DFT results

| crystal | space group | system | functional | remark | result | measured |
|---|---|---|---|---|---|---|
| monoclinic Tl4SiS4 | Cc, No. 9 | Cd substitutional on Tl (site 1 of 4), 1-in-16 replacement | r2SCAN | - | substitution energy 0.96 eV | - |
| orthorhombic MgHg2S3 | Cmc21, No. 36 | - | r2SCAN | - | electron effective mass 0.15 m_0 | - |
| CuMoO4 | Cmcm | - | PBEsol+U | - | magnetization M 0.17 μ_B/atom | - |
| CaPb4S5 | Immm | - | SG4 | - | formation energy -0.81 eV/atom | - |
| Ba2MgAu | P4/mmm | (110) surface, 11.4 Å film | SCAN+rVV10 | - | electron work function 2.49 eV | - |
| rhombohedral Ru5Ni | R32, No. 155 | Cu substitutional on Ni, 1-in-4 replacement | r2SCAN | - | N(E) within ~0.4 eV of EF 0.944 states/eV per atom | - |
| PdAu7Ag4 | P-1 | - | WC | - | N(E) within ~0.4 eV of EF 0.275 states/eV per atom | - |
| MgZr2 | - | (10-11) slab, approximately 14 Å thick, with Cd on the outermost Mg sites | PBEsol | - | electron work function 4.02 eV | - |
| tetragonal Ag4TeSe5(110) | I4/m, No. 87 | 6.2 Å thick film | r2SCAN+SOC | - | electron work function 5.33 eV | - |
| rocksalt plutonium monosulfide | - | - | r2SCAN | - | magnetization M 2.89 μ_B/atom | - |
| rocksalt scandium monoselenide | - | Lu substitutional on Sc, 1-in-16 replacement | r2SCAN | - | substitution energy 0.08 eV | - |
| monoclinic Ba2Pd6AlB | C2/m, No. 12 | neutral H interstitial defect, 30-atom supercell | HSE06 | - | N(E) within ~0.4 eV of EF 0.302 states/eV per atom | - |
| K3Sb2 | C2/c | (110) surface, 6.4 Å film | vdW-DF3-opt2 | - | N(E) within ~0.2 eV of EF 0.449 states/eV per atom | - |
| scandium bromide (ScBr3) | - | Te substitutional on Br in a sheet, 1-in-24 replacement | r2SCAN | - | lattice constant a 6.751 Å; vertical height h between the lowest and highest atoms 3.421 Å; doped-site bond distance d_avg, averaged over the 2 nearest neighbours 2.911 Å; relative change in area per atom 0.321 % | - |
| RuPt2Al4 | R-3m | (10-11) surface, 10.8 Å film | HSE06 | doubtful: it includes the strain energy of another functional's geometry | surface formation energy 1.93 J/m² | - |
| rock-salt InAs | Fm-3m | Te substituting for As, 1 in 16 | r2SCAN | doubtful | N(E) within ~0.4 eV of EF 0.524 states/eV per atom | - |
| orthorhombic Ga4NPAs2 | Amm2, No. 38 | Sb substitutional on As, 1-in-8 replacement | HSE06 | - | calculated E_LUMO − E_HOMO 0.063 eV | - |
| cubic VRh3 | Pm-3m, No. 221 | - | optB88-vdW | - | N(E) within ~0.4 eV of EF 0.793 states/eV per atom | - |
| cubic MgPtAs(110) | F-43m, No. 216 | 6.4 Å thick film | r2SCAN+SOC | - | calculated band gap 0.00 eV | - |
| tetragonal TiPtPdAu | I-4m2, No. 119 | - | PET-OMat-S (machine-learned potential) | - | elastic stiffness coefficient c44 99.58 GPa; ν (Hill average) 0.331; vL (polycrystal) 4.501 km/s; shear sound speed (polycrystalline) 2.263 km/s; elastic Debye temperature θD 301.2 K | - |
| tetragonal NbRhAu(110) | I4mm, No. 107 | 7.1 Å thick film | r2SCAN | - | surface formation energy 1.63 J/m² | - |
| orthorhombic CdZn3Si2O8 | Imm2, No. 44 | - | TM | - | calculated largest energy gap near the Fermi level 1.558 eV; calculated E_LUMO − E_HOMO 1.558 eV | - |
| monoclinic InSb2Te4 | C2/m, No. 12 | - | rev-vdW-DF2 | - | N(E) within ~0.4 eV of EF 0.388 states/eV per atom | - |
| SnSe | I4/mmm | - | HSE06 | doubtful: it includes the strain energy of another functional's geometry | formation energy -0.38 eV/atom | SnSe (Pnma): formation enthalpy = -21.7 kcal/mol, or -0.471 eV/atom (298 K, hot-zone calorimetry) |
| monoclinic Zr2TiRuN4(010) | P21/m, No. 11 | 8.0 Å thick film | EV93 | - | electron work function 2.84 eV | - |
| rhombohedral Ga2Al2N3P | R3m, No. 160 | - | HSE06 | - | N(E) within ~0.4 eV of EF 0.056 states/eV per atom | - |
| tetragonal YPt2Ge2 | P4/nmm, No. 129 | neutral Ge vacancy (5-fold site), 30 atoms per supercell, pure elements as reference | optB88-vdW | doubtful: it includes the strain energy of another functional's geometry | defect formation energy 0.64 eV | - |
| monoclinic Au3Ag7(100) | C2/m, No. 12 | 7.9 Å thick film | v2-sregTM | - | electron work function 4.33 eV | - |
| orthorhombic Rh6SnPb | Cmmm, No. 65 | - | HSE06 | - | formation energy -0.26 eV/atom | - |
| monoclinic SnSe3(100) | P21/m, No. 11 | 11.2 Å thick film | HSE06 | - | ionization energy 4.93 eV | - |
| tetragonal Cd4SnS5(100) | I4/mmm, No. 139 | 7.7 Å thick film | HSE06 | - | ionization energy 5.33 eV | - |
| monoclinic In6Al2N4As3P | Cm, No. 8 | - | r2SCAN | - | mass density 5.010 g/cm3; mean nearest-neighbour distance 2.166 Å; lattice constant a 12.52 Å; b lattice parameter 7.547 Å; cell length c 9.011 Å; ∠(a, c) of the conventional cell 124.8 ° | - |